Simulation summary

orthorhombic RhSi (Pnma), interstitial sulfur (S_i) diffusion, via kick-out of Si by S, along the fastest direction [010], p(H2S) = p(H2) = 1 bar, assuming a dilute solution and no compound formation; r2SCAN + harmonic transition-state theory (remark: not checked against measurements); common logarithm of the permeability coefficient in atoms per metre per second at 100 °C: -50.4; common logarithm of the permeability coefficient in atoms per metre per second at 400 °C: -19.2; common logarithm of the permeability coefficient in atoms per metre per second at 800 °C: -4.5
IrO2 (P42/mnm), N migration by the interstitial mechanism, at rest N takes a site of O and pushes that atom out, under 1 bar of N2, as if the solution stayed dilute and no compound formed; PBEsol + harmonic transition-state theory on rescaled r2SCAN geometries and vibrations (remark: not checked against measurements); common logarithm of the permeability coefficient in atoms per metre per second at 100 °C: -62.8; common logarithm of the permeability coefficient in atoms per metre per second at 400 °C: -26.6; common logarithm of the permeability coefficient in atoms per metre per second at 800 °C: -9.8